According to PET-OMat-S (machine-learned potential), ZrPdSi2 (space group R-3m) (remark: without LO-TO splitting) has an ω_max(Γ) of 327 cm-1.

At the N12-SX level, Ca6Se3S2 (space group C2/m) shows a calculated VBM–CBM gap of 0.92 eV.

According to r2SCAN meta-GGA, MgPb4Te2S2Se (space group C2/m) has a formation enthalpy of -0.70 eV atom⁻¹.

According to GGA-PBEsol, AgCu2Ga (space group P4/mmm) (in the unit cell of RhCu2Ga) (remark: doubtful: differences from other cells or methods may come from unequal k-meshes, smearings or other settings; without LO-TO splitting) has an ω_max(Γ) of 256 cm-1.

According to r2SCAN meta-GGA, SrMgC2O6 (space group R-3) ((0001) in-plane biaxial strain of -2%) has a lowest q = 0 optical phonon frequency ν_opt (minus sign if imaginary) of 98.39 cm-1, a mean high-frequency relative permittivity of 2.619, a n∞ (orientational average) of 1.618 and a signed birefringence (nε − nω) of -0.154.

At the PET-OMat-S (machine-learned potential) level, Ag3Cu (space group I4/mmm) shows a G_VRH of 18.31 GPa, a polycrystalline Young's modulus (Hill) of 51.63 GPa, a second-order elastic constant C11 of 103.2 GPa, a second-order elastic constant C12 of 96.34 GPa, a second-order elastic constant C13 of 87.13 GPa and a second-order elastic constant C33 of 112.0 GPa.

According to r2SCAN+SOC, hcp cadmium metal (space group P6_3/mmc) has a N(E) within ~0.2 eV of EF of 0.201 states/eV per atom and a mean carrier speed at the Fermi energy of 14.93 10⁵ m/s.

According to GGA-PBEsol, Pb3SnS2Se2 (space group R-3m) has a bulk modulus B0 of 57 GPa.

At the OFR2 level, RhPt (space group P4/mmm) shows a formation enthalpy of -0.01 eV atom⁻¹.

At the RS-DDH level, Cs2Cd2SSe2 (space group C2/m) ((100) in-plane biaxial strain of +2%) shows a calculated VBM–CBM gap of 2.85 eV.

According to r2SCAN+D3(BJ), D03 Cu3Al (uniaxial [111] strain of -1.5%) has a N(E) within ~0.2 eV of EF of 0.250 states/eV per atom, a mean carrier speed at the Fermi energy of 12.27 10⁵ m/s, a strain-induced change in total energy of 2.709 meV/atom and a tension-positive uniaxial stress of -5.123 GPa.

At the r2SCAN+D3(BJ) level, H2HgF4 (space group C2/m) (under 1.5 GPa pressure) shows a lowest q = 0 optical phonon frequency ν_opt (minus sign if imaginary) of 93.40 cm-1.

At the HSE06+D3 level, Mg2ZnI6 (space group C2/m) (on the lattice of Mg2CdI6) (remark: without LO-TO splitting) shows an ω_max(Γ) of 245 cm-1.

At the r2SCAN meta-GGA level, SrPb5Te6 (space group C2/m) (+1.5% biaxial strain in the (010) plane) shows a largest Sr–ligand distance in the first coordination shell of 3.368 Å and an εzz (z normal to the (010) plane) of -1.050 %.

According to PET-MAD-S 1.6+D3(BJ) (machine-learned potential), Bi3InSe3Te3 (space group R3m) has a formation enthalpy of -0.40 eV atom⁻¹.

At the HSE03 level, RbSiH2 (space group C2) ((100) in-plane biaxial strain of +2%) shows a calculated lowest direct band-gap energy E_dir of 2.801 eV.